Calculated properties

[B3LYP] SnB2Se4 (I422): calculated bandgap = 2.77 eV
[HSE06] Ba2Li2Se5Zr (C2/m): calculated bandgap = 1.43 eV
[HSE06+D3(BJ)] P (P2/m), -0.5% uniaxial strain along [010]: calculated bandgap = 0.00 eV; vs experiment: unstrained P (black phosphorus, Cmce): band gap = 0.3 eV (direct)
[WC] PtSiTi (F-43m), +0.5% biaxial strain in the (001) plane: calculated bandgap = 0.85 eV
[HSE06+D3(BJ)] S3SeV2 (Pm), on the lattice of Mo2S3Se: calculated bandgap = 0.56 eV
[HSE06] BeS4Zn3 (Amm2): calculated bandgap = 3.90 eV
[B3LYP+SOC] FrBaF3 (R3c): calculated bandgap = 7.30 eV
[LDA] Bi2Cd2KNa (P4mm): calculated bandgap = 0.00 eV
[LAK] CNb2Si (Pmm2): calculated bandgap = 0.00 eV
[PBEsol] CsVN2 (Fd-3m): calculated bandgap = 0.57 eV
[OFR2] Co2NiSi2 (P3m1), on the lattice of NiCo2Ge2: calculated bandgap = 0.00 eV
[HISS] AlGa3In2Sb6 (Pmm2): calculated bandgap = 0.88 eV
[optB88-vdW] S2Te2TiW (P-6m2), +2% uniaxial strain along [11-20]: calculated bandgap = 0.00 eV
[HSE06] AsBiFe4 (Imma): calculated bandgap = 0.00 eV
[LDA] O6ScV3 (R3): calculated bandgap = 0.00 eV
[HSE06] Hf3InTi (Imm2), +3% uniaxial strain along [100], other dimensions held: calculated bandgap = 0.00 eV